First-principles data

tetragonal Pt8Al (I4/mmm), (100) face, 4.1 Å thick / DFT (r2SCAN) / mean NN distance 2.651 Å / height difference between the highest and lowest nuclei in the film 2.655 Å / minimum atomic pair distance r_min 2.597 Å
PdAuSnSb, (11-20) film, around 8 angstroms thick, outermost tin swapped out for silicon / DFT-PBEsol / E_vac − E_F 4.64 eV